Calculated properties

Al2CuZr8 (P4/mmm, #123) | DFT-r2SCAN | Im ε_inter at ħω = 3 eV: 15 | Im ε_inter at ħω = 5 eV: 6.9
CuGa2Sr2Zn (Ibam, #72) | DFT-r2SCAN | Im ε_inter at ħω = 3 eV: 6.7 | Im ε_inter at ħω = 5 eV: 4.7
LaSnZr (P4/nmm, #129) | DFT-r2SCAN | Im ε_inter at ħω = 3 eV: 13 | Im ε_inter at ħω = 5 eV: 6.8
AuNa4Sn (Fmmm, #69) | DFT-r2SCAN | Im ε_inter at ħω = 3 eV: 7.1 | Im ε_inter at ħω = 5 eV: 3.0
BaCuIr2 (R3m, #160) | DFT-r2SCAN | Im ε_inter at ħω = 3 eV: 12 | Im ε_inter at ħω = 5 eV: 6.5
La5NSb2Se (P4/mmm, #123) | r2SCAN+rVV10 | Im ε_inter at ħω = 0.5 eV: 47 | Im ε_inter at ħω = 0.75 eV: 23 | Im ε_inter at ħω = 1 eV: 14 | Im ε_inter at ħω = 1.25 eV: 11 | Im ε_inter at ħω = 1.5 eV: 6.1 | Im ε_inter at ħω = 2 eV: 5.9
DyGa3 (R-3m, #166) | DFT-r2SCAN | Im ε_inter at ħω = 3 eV: 16 | Im ε_inter at ħω = 5 eV: 7.8
In9Mg3Pd2 (Immm, #71) | DFT-r2SCAN | Im ε_inter at ħω = 3 eV: 10 | Im ε_inter at ħω = 5 eV: 3.5
FeN2Ti4 (Cmcm, #63) | DFT-r2SCAN | Im ε_inter at ħω = 3 eV: 18 | Im ε_inter at ħω = 5 eV: 9.6
MgZn3Zr (Cmcm, #63) | DFT-r2SCAN | Im ε_inter at ħω = 0.5 eV: 76 | Im ε_inter at ħω = 0.75 eV: 50 | Im ε_inter at ħω = 1 eV: 39 | Im ε_inter at ħω = 1.25 eV: 35 | Im ε_inter at ħω = 1.5 eV: 27 | Im ε_inter at ħω = 2 eV: 22
Ca3Mg7Ga4 (C2/m) | DFT-r2SCAN | Im ε_inter at ħω = 0.5 eV: 68 | Im ε_inter at ħω = 0.75 eV: 52 | Im ε_inter at ħω = 1 eV: 45 | Im ε_inter at ħω = 1.25 eV: 34 | Im ε_inter at ħω = 1.5 eV: 29 | Im ε_inter at ħω = 2 eV: 19
AlCaRh2 (P4/mmm, #123) | DFT-r2SCAN | Im ε_inter at ħω = 3 eV: 7.7 | Im ε_inter at ħω = 5 eV: 6.7